First-principles data

When Nb$_8$PdSi$_2$Sb$_4$ [I-42m, tetragonal] is calculated with r²SCAN, the Re(ε) at 633 nm is 4.1 and the dielectric loss factor ε″ at 633 nm wavelength is 24.
We ran r²SCAN on ScPtBi [F-43m] and found that its Re(ε) at 633 nm is 20 and its dielectric loss factor ε″ at 633 nm wavelength is 19.
We ran r2SCAN+rVV10 on YSbAs$_2$ [Pm, monoclinic] and found that its Re(ε) at 633 nm is 18 and its dielectric loss factor ε″ at 633 nm wavelength is 27.
When TaW$_8$ [I4/mmm, tetragonal] is calculated with r²SCAN, the Re(ε) at 633 nm is 0.67 and the dielectric loss factor ε″ at 633 nm wavelength is 25.
We ran r²SCAN on Ag$_6$AuGa [P4/mmm, tetragonal] and found that its Re(ε) at 633 nm is -22 and its dielectric loss factor ε″ at 633 nm wavelength is 7.9.
We ran r²SCAN on YNiSb$_2$ [P4/nmm, tetragonal] and found that its Re(ε) at 633 nm is -1.1 and its dielectric loss factor ε″ at 633 nm wavelength is 9.5.
When SrAuO$_2$ [Pmma, orthorhombic] is calculated with r²SCAN, the Re(ε) at 633 nm is 2.2 and the dielectric loss factor ε″ at 633 nm wavelength is 0.89.
We ran r²SCAN on Hf$_3$N$_2$ [R3m, rhombohedral] and found that its Re(ε) at 633 nm is -0.99 and its dielectric loss factor ε″ at 633 nm wavelength is 15.